{"formula": "monoclinic Sc3Te2Se2", "sg": "C2/m", "xc": "r2SCAN+rVV10", "density ρ [g cm⁻³]": 5.19, "decomposition energy ΔEd (compound minus competing phases) [meV/atom]": 15, "E_coh per atom [eV atom⁻¹]": 5.00, "electronic density of states at the Fermi level N(EF) [per eV per atom]": 0.32}
{"formula": "rhombohedral Zr8O3N2", "sg": "R-3m", "case": "spin-orbit: if heavy", "xc": "r²SCAN", "line resistivity at 8 nm linewidth and 300 K (square cross-section, r2SCAN with any spin-orbit coupling correction) [μΩ·cm]": 105.2}